Formula  Space group  System  Theory  Remark  Result
SrMgAsH  #156  -  GGA-PBEsol  doubtful: it relaxed to a cell whose proportions differ from the given one's by over 8%  lowest optical phonon frequency at Γ (imaginary shown as negative) 51.89 cm-1; mean electronic dielectric constant ε_∞ 8.686; zero-frequency electronic refractive index (directional average) 2.947
tetragonal zircon BiVO4  I41/amd  +2.25% biaxial strain in the (001) plane  PET-OMAD-S (machine-learned potential)  -  elastic strain energy 7.627 meV per atom; mean in-plane normal stress in the tension-positive convention 3.585 GPa